Computed values

LiTaO2 (space group P63/mmc) by r2SCAN => mean κ_lat at 300 K with no phonon–isotope scattering (r2SCAN phonon BTE) 27.35 W/mK, four-phonon scattering fraction for heat-carrying modes at 300 K from the Boltzmann transport equation with r2SCAN 10 %
tetragonal NPtScTi2 (space group No. 140) by r2SCAN+rVV10 => calculated E_gap 0.00 eV
trigonal InO6SbSn (space group No. 149) by DD-r2SCANH with spin-orbit coupling => calculated E_gap 4.26 eV
cubic NpRh3 (space group No. 221) by r2SCAN => calculated E_gap 0.00 eV; vs expt.: band gap = 0 eV (a metal, no gap)
triclinic F6HgKSn (space group No. 2) by r2SCAN => atomic volume 16.6 Å3/atom
trigonal Bi2MgTe5Tl2 (space group No. 156), gap: own, wavelength: 589, thickness: 500 by r2SCAN => calculated offset of the absorption edge above Eg 0.32 eV, calculated Kane energy EP of the lowest direct interband transition 0.74 eV, polarization-dependent absorption edge shift 0.14 eV, absorption coefficient at 589 nm 32.78 per μm, theoretical maximum solar cell efficiency for a film 500 nm thick 24.0 %
orthorhombic Ba2CuN2Rh (space group No. 47) by PBEsol => intrinsic resistivity at 300 K 15.3 μΩ·cm
cubic FNa3S (space group No. 221) by an optimally tuned hybrid (PBE-based) => calculated optimally tuned hybrid-functional separation between the lowest direct gap and the fundamental gap 0.16 eV, optimally tuned αSR 41.7 %, spread of the WF selected for tuning 2.16 Å²